Computed values

Task: estimate the PET-OMat-S+D3(BJ) (machine-learned potential) result for Zr replacing Sn (ZrSn) in Hf2SSe5Sn (space group P3m1, No. 156) (1-in-4 replacement).
Answer: energy of substitution -2.38 eV

Task: estimate the rev-vdW-DF2 result for a (110) slab of RuTa5 (space group P4/mmm, No. 123) (11.3 Å thick film) (remark: doubtful: it includes the strain energy of another functional's geometry).
Answer: surface energy γ 2.90 J m-2

Q: What does DFT-PBEsol give for ordered PbSnTe1.5S0.5 (space group P4/mmm, No. 123)?
A: The G_VRH is 27.88 GPa, the modulus of elasticity (Hill average) is 70.20 GPa, the second-order elastic constant C11 is 132.6 GPa, the second-order elastic constant C12 is 6.18 GPa, the second-order elastic constant C13 is 6.38 GPa and the second-order elastic constant C33 is 134.3 GPa.

Task: estimate the DFT (r2SCAN) result for ordered Sc0.5In0.5N (space group P3m1, No. 156).
Answer: theoretical maximum gap around the Fermi energy 1.510 eV and theoretical HOMO-LUMO gap 1.510 eV

Task: estimate the PBEsol+DMFT result for a neutral Cr-on-Al antisite in WCrFeAl (space group F-43m) (32-atom cell).
Answer: largest lasting magnetic moment of any d shell in the paramagnetic regime 0.591 μ_B and max. d-shell μ_inst 2.009 μ_B

Q: What does DFT (r2SCAN) give for a (010) film of Zr3Pt3ZnAl2 (about 12 Å thick ({10-10} on the underlying hexagonal axes), with Ni for the outermost Pt)?
A: The DOS within ~0.2 eV of E_F is 0.665 states/eV per atom.

Task: estimate the DFT (r2SCAN) result for a (101) slab of Mn4MoV5 (space group P4/mmm, No. 123) (5.6 Å thick film).
Answer: ⟨d_NN⟩ 2.328 Å, vertical distance between the film's topmost and bottommost nuclei 4.832 Å and shortest nearest-neighbor distance 2.266 Å

Q: What does DFT-PBEsol give for ordered Hf0.5Ti0.5N (space group C2/m, No. 12)?
A: The formation energy is -1.93 eV per atom.

Task: estimate the rev-vdW-DF2 result for Br substituting for Se (site 3 of 3) in Sb2Se3 (space group P21/m) (1 in 24) (remark: doubtful: it includes the strain energy of another functional's geometry).
Answer: energy of substitution -0.30 eV

Q: What does DFT (r2SCAN) give for BiLaO3 (space group Pnma, No. 62)?
A: The theoretical lowest direct bandgap is 3.241 eV.

Q: What does DFT-PBEsol give for a neutral rubidium antisite on the potassium site in trigonal RbK2I3 (space group P-3m1) (24-atom supercell, referenced to the pure elements)?
A: The E_form is -0.02 eV.

Q: What does MS1 give for a (110) slab of GaMg2MnN4 (space group Pmn2_1, No. 31) (8.5 Å thick film)?
A: The net spin moment is 0.25 μB/atom.

Q: What does DFT-PBEsol give for Na substituting for Ca in CaSnO3 (space group Pnma) (1 in 8)?
A: The energy of substitution is 5.16 eV.

Task: estimate the r2SCAN+rVV10 result for a (110) slab of MoN2W2Zr (space group P4mm, No. 99) (8.5 Å thick film).
Answer: vacuum work function 4.00 eV

Q: What does DFT-PBEsol give for a (100) slab of Ba4F10Sn (space group I4/m, No. 87) (9.6 Å thick film)?
A: The VBM depth below vacuum is 3.95 eV.

Q: What does PET-OMat-S (machine-learned potential) give for ordered LiMg1.5Cd0.5ScTe4 (space group C2, No. 5)?
A: The polycrystalline shear wave velocity is 1.165 km s⁻¹ and the Debye temperature (elastic) is 120.6 K.

Q: What does DFT (r2SCAN) give for Cd replacing Fe (CdFe) in tavorite-type FFeO4S (space group C2/c, No. 15) (1-in-4 replacement) (remark: not the ground state)?
A: The mean dopant-site bond length (CN = 6) is 2.230 Å and the relative change in volume per atom is 5.911 %.

Q: What does DFT (r2SCAN) give for Ba replacing Sr (BaSr) (site 1 of 2) in S5SeSr6 (space group C2/m, No. 12) (1-in-24 replacement)?
A: The unit-cell edge length a is 7.472 Å, the unit-cell parameter b is 12.94 Å, the c lattice constant is 7.471 Å, the mean dopant-site bond length (CN = 6) is 3.129 Å and the relative change in volume per atom is 0.882 %.

Q: What does PET-OMat-S (machine-learned potential) give for YSc2Ni3 (space group P4/mmm) (remark: without LO-TO splitting)?
A: The ω_max(Γ) is 247 cm^-1.

Task: estimate the PET-OMat-S (machine-learned potential) result for Ca replacing Ba (CaBa) in BaGeIr (space group P2_13, No. 198) (1-in-8 replacement).
Answer: energy of substitution 0.12 eV

Q: What does vdW-DF give for Ge substituting for C (site 1 of 2) in SrZnC2N4 (space group P21/m) (1 in 8)?
A: The theoretical maximum gap around the Fermi energy is 2.404 eV and the theoretical HOMO-LUMO gap is 2.404 eV.

Q: What does MS-PBEl give for a neutral Al-on-Cu antisite (next to 4 Al, 1 Cu and 3 Ni) in Ni3Cu3Al2 (space group R3m) (32-atom cell, from the pure elements) (remark: doubtful: it includes the strain energy of another functional's geometry)?
A: The E_form is -0.25 eV.

Q: What does rVV10 give for ordered Sn0.6Ge0.4Se2 (space group C2/m, No. 12) (remark: without LO-TO splitting)?
A: The ω_max(Γ) is 234 cm^-1.

Task: estimate the DFT (r2SCAN) result for Ge replacing Ga (GeGa) (site 2 of 2) in Al3Ga4Sb7 (space group R3, No. 146) (1-in-8 replacement).
Answer: theoretical maximum gap around the Fermi energy 0.615 eV and theoretical HOMO-LUMO gap 0.000 eV

Q: What does MACE-MPA-0 (machine-learned potential) give for Li replacing Mg (LiMg) in LaMg2Pt (space group Cmcm, No. 63) (1-in-12 replacement)?
A: The energy of substitution is 0.28 eV.

Q: What does DFT-PBEsol give for In replacing Ga (InGa) in GaLaPd2 (space group R-3m, No. 166) (1-in-8 replacement)?
A: The DOS within ~0.4 eV of E_F is 0.545 states/eV per atom.

Q: What does r2SCAN+SOC give for a (100) slab of AsHLi2Sr (space group Cmcm, No. 63) (6.3 Å thick film)?
A: The EA is 2.28 eV.

Task: estimate the DFT (r2SCAN) result for Mg2Rh3W (space group P4/mmm, No. 123).
Answer: DOS within ~0.4 eV of E_F 0.578 states/eV per atom

Task: estimate the hybrid DFT (HSE06) result for ordered Al0.375In0.625P0.25Sb0.75 (space group Pm, No. 6) (remark: doubtful: it includes the strain energy of another functional's geometry).
Answer: enthalpy of mixing ΔH_mix from the R3m end members Al4PSb3 and In4PSb3 12.19 meV/atom

Q: What does PET-OMat-S (machine-learned potential) give for a neutral vacant Sr site (VSr) in Ca2O6SrTe (space group R-3, No. 148) (vs. pure elements, 40 atoms/cell)?
A: The E_form is 7.34 eV.

Q: What does DFT (LDA) give for neutral antisite In on the Zn sublattice (InZn) in CoInZnZr (space group F-43m, No. 216) (vs. pure elements, 32 atoms/cell) (remark: doubtful: it includes the strain energy of another functional's geometry)?
A: The E_form is 0.65 eV.

Q: What does r2SCAN-L give for Pt3Cu16Au2Zn3 (space group C2) (far pair)?
A: The DOS within ~0.4 eV of E_F is 0.335 states/eV per atom.